DFT results

Y3SbO3 (C2/m); r2SCAN meta-GGA; first-neighbor distance r(Y–O): 2.19 Å; first-neighbor distance r(Y–Sb): 3.17 Å
PdPtAuIn (F-43m); r2SCAN meta-GGA; first-neighbor distance r(Pd–In): 2.80 Å; first-neighbor distance r(Pt–Au): 2.80 Å
Fr2SiSe4 (C2/m); r2SCAN+rVV10; first-neighbor distance r(Si–Se): 2.20 Å; first-neighbor distance r(Fr–Se): 3.69 Å
WMnB2 (Amm2); r2SCAN meta-GGA; shortest B–B bond length: 1.83 Å; first-neighbor distance r(Mn–B): 2.26 Å; first-neighbor distance r(W–B): 2.28 Å